Computed values

We ran r2SCAN meta-GGA on Sn3GeAs4 (Pm-3m) and found that its net magnetic moment is 0.00 μB/atom.
When Cl₄Cu₇S₃ (P3m1) is calculated with r2SCAN meta-GGA, the net magnetic moment is 0.00 μB/atom.
We ran HSE06 hybrid DFT on Cu₃GaHgSiTe₈Zn₂ (P222) and found that its net magnetic moment is 0.00 μB/atom.
We ran r2SCAN meta-GGA on N₄OTi₅ (C2/m) and found that its net magnetic moment is 0.00 μB/atom.
We ran r2SCAN meta-GGA on 2H delafossite CoCuO₂ and found that its net magnetic moment is 0.00 μB/atom.
We ran r2SCAN meta-GGA on Al₅CoO₁₈Te₃ (P321) and found that its net magnetic moment is 0.00 μB/atom.
We ran r²SCANh on NaCdBSe3 (P-1) and found that its net magnetic moment is 0.00 μB/atom.
When Hf₂MgOs (Fm3̄m) is calculated with r2SCAN meta-GGA, the net magnetic moment is 0.00 μB/atom.
We ran HSE06 hybrid DFT on AlGeO3 (P-31m) and found that its net magnetic moment is 0.00 μB/atom.
When CaP3NOF18 (P3) is calculated with r²SCAN+rVV10, the net magnetic moment is 0.00 μB/atom.
When Ag₆FNb₇S₁₃ (P6₃) is calculated with r²SCAN+rVV10, the net magnetic moment is 0.00 μB/atom.
We ran r2SCAN meta-GGA on LiMg₅N₁₂Sn₅V (Pc) and found that its net magnetic moment is 0.00 μB/atom.
When NTi₃Zn (Pm3̄m) is calculated with DFT (PBEsol), the net magnetic moment is 0.00 μB/atom.
We ran r2SCAN meta-GGA on AsAuC₄Si₃ (P3m1) and found that its net magnetic moment is 0.00 μB/atom.
We ran r²SCAN+U on MgMoO₄ (P2₁/c) and found that its net magnetic moment is 0.00 μB/atom.
We ran r2SCAN meta-GGA on Al₂GaLa₄O₁₂Sc (R3̄) and found that its net magnetic moment is 0.00 μB/atom.
When Hf2AlSi2 (Immm) is calculated with r2SCAN meta-GGA, the net magnetic moment is 0.00 μB/atom.
We ran r2SCAN meta-GGA on MgNb₂O₆ (R3) and found that its net magnetic moment is 0.00 μB/atom.
When Ba₂O₆SrW (P2₁/c) is calculated with HSE06 hybrid DFT, the net magnetic moment is 0.00 μB/atom.
We ran r²SCAN+rVV10 on Cu₂S₂Tl (I4/mmm) and found that its net magnetic moment is 0.00 μB/atom.
When In₂P₂Sr (P6₃/mmc) is calculated with r2SCAN meta-GGA, the net magnetic moment is 0.00 μB/atom.
We ran r2SCAN meta-GGA on alpha-quartz GeO₂ (P3₁21) and found that its net magnetic moment is 0.00 μB/atom.
We ran r2SCAN meta-GGA on C₉Mo₇Sc₂ (P6̄m2) and found that its net magnetic moment is 0.00 μB/atom.
We ran r²SCAN+rVV10 on FIrLi₂ (P6₃/mmc) and found that its net magnetic moment is 0.00 μB/atom.